DFT results

| Crystal | Space group | Case | Functional | Remark | Result |
|---|---|---|---|---|---|
| CdSn4Se5 | #139 | - | r2SCAN meta-GGA | - | density of states within about 0.2 eV of the Fermi level 0.039 states/eV per atom |
| Rh4Zn3P | #139 | - | r²SCAN+SOC | - | density of states within about 0.2 eV of the Fermi level 0.239 states/eV per atom |
| Ga2GeN | P63/mmc | - | vdW-DF2 | - | density of states within about 0.2 eV of the Fermi level 0.362 states/eV per atom |
| Mn2Co3Ni5 | #123 | constrained to the Mn2Pt3Ni5 lattice | DFT (PBEsol) | - | density of states within about 0.2 eV of the Fermi level 1.241 states/eV per atom; spin polarisation near the Fermi level -71.57 %; largest spin moment on one atom 3.534 μB |
| Ag2Cu4Al | #44 | - | r2SCAN meta-GGA | - | density of states within about 0.2 eV of the Fermi level 0.270 states/eV per atom |
| Pd7Cd | #225 | - | DFT-LDA | doubtful | density of states within about 0.2 eV of the Fermi level 1.412 states/eV per atom |
| ZrNb5Ir2 | #115 | - | DFT-LDA | - | density of states within about 0.2 eV of the Fermi level 0.659 states/eV per atom |
| ZnZrPd2 | #194 | - | WC | - | density of states within about 0.2 eV of the Fermi level 0.538 states/eV per atom |
| TiNb2Ru4Al | #166 | +1% equibiaxial strain in (0001) | r2SCAN meta-GGA | - | density of states within about 0.2 eV of the Fermi level 0.403 states/eV per atom; energy relative to the unstrained cell 3.820 meV/atom; mean in-plane stress, positive in tension 3.947 GPa |
| LaW2SiGeC | #99 | constrained to the LaCr2SiGeC lattice | HISS | - | density of states within about 0.2 eV of the Fermi level 0.242 states/eV per atom |
| FeZn2Al6 | #189 | ε_biax = +1% in the (0001) plane, all other strains zero | DFT (PBEsol) | - | density of states within about 0.2 eV of the Fermi level 0.429 states/eV per atom; energy relative to the unstrained cell 2.163 meV/atom; mean in-plane stress, positive in tension 2.468 GPa |
| Nb4Al | #69 | uniaxially strained by +1.5% along [001], zero transverse strain | DFT-LDA | - | density of states within about 0.2 eV of the Fermi level 1.003 states/eV per atom |
| PdTaF6 | #225 | - | DFT (PBEsol) | - | density of states within about 0.2 eV of the Fermi level 1.026 states/eV per atom |
| ZrS (zirconium monosulfide) | #194 | - | HSE06 hybrid DFT | - | density of states within about 0.2 eV of the Fermi level 0.258 states/eV per atom; mean Fermi velocity 5.688 10⁵ m/s; energy relative to the P4/nmm structure -118.5 meV/atom |
| PdAu | #221 | - | WC | - | density of states within about 0.2 eV of the Fermi level 0.743 states/eV per atom; mean Fermi velocity 4.343 10⁵ m/s |
| RuCu2O5 | #107 | -0.8% equibiaxial strain in (001) | DFT-LDA | - | density of states within about 0.2 eV of the Fermi level 0.251 states/eV per atom |
| RuZn7 | Fm-3m | - | WC | - | density of states within about 0.2 eV of the Fermi level 0.487 states/eV per atom |
| Zr3NbCN3 | P4/mmm | - | MS-PBEl | - | density of states within about 0.2 eV of the Fermi level 0.353 states/eV per atom |
| Co7Pt | #187 | - | DFT (PBEsol) | - | density of states within about 0.2 eV of the Fermi level 0.836 states/eV per atom; spin polarisation near the Fermi level -60.15 %; largest spin moment on one atom 1.675 μB |
| CrPb4S2Te3 | #107 | - | r2SCAN meta-GGA | - | density of states within about 0.2 eV of the Fermi level 0.183 states/eV per atom; spin polarisation near the Fermi level 73.21 %; largest spin moment on one atom 3.882 μB |
| MnSi2 (manganese disilicide) | #123 | - | DFT-LDA | - | density of states within about 0.2 eV of the Fermi level 0.613 states/eV per atom; mean Fermi velocity 5.119 10⁵ m/s |
| CaCuBi | P63mc | - | BLYP | - | density of states within about 0.2 eV of the Fermi level 0.061 states/eV per atom |
| Ta5Hf3 | P4/mmm | on the lattice of Ta5Nb3 | DFT-LDA | - | density of states within about 0.2 eV of the Fermi level 1.437 states/eV per atom |
| Ba2PtNiO6 | R-3m | on the lattice of Sr2PtNiO6 | r2SCAN meta-GGA | doubtful: the run may have ended in a false, metastable or unconverged electronic or spin state | density of states within about 0.2 eV of the Fermi level 0.912 states/eV per atom; spin polarisation near the Fermi level 17.75 %; largest spin moment on one atom 1.410 μB |
| Cu6In2BiSb | P-6m2 | - | DFT-LDA | doubtful: the k-mesh, or the interpolation on it, may be too coarse | density of states within about 0.2 eV of the Fermi level 0.407 states/eV per atom |
| SrCo2O3 | #65 | - | r2SCAN meta-GGA | doubtful | density of states within about 0.2 eV of the Fermi level 0.410 states/eV per atom; largest spin moment on one atom 1.238 μB |
| Ta7Si | I4/mmm | - | SOGGA11 | - | density of states within about 0.2 eV of the Fermi level 1.031 states/eV per atom |
| YFeB | #129 | +3% equibiaxial strain in (001) | DFT-LDA | - | density of states within about 0.2 eV of the Fermi level 0.998 states/eV per atom; largest spin moment on one atom 0.000 μB; mean in-plane stress, positive in tension 3.898 GPa |
| Fe5Ge | #164 | -1% equibiaxial strain in (11-20) | r2SCAN meta-GGA | - | density of states within about 0.2 eV of the Fermi level 0.648 states/eV per atom; spin polarisation near the Fermi level -37.54 %; largest spin moment on one atom 2.594 μB |
| Cr2InC | #160 | - | DFT-LDA | - | density of states within about 0.2 eV of the Fermi level 0.975 states/eV per atom; mean Fermi velocity 2.291 10⁵ m/s |
| HfZr4Zn5 | #123 | -1.6% uniaxial strain parallel to [100] | HSEsol+SOC | - | density of states within about 0.2 eV of the Fermi level 0.189 states/eV per atom |
| Ti2MnIr2PdAl2 | P-4m2 | +2.4% biaxial strain in the (001) plane | optB88-vdW | - | density of states within about 0.2 eV of the Fermi level 0.366 states/eV per atom |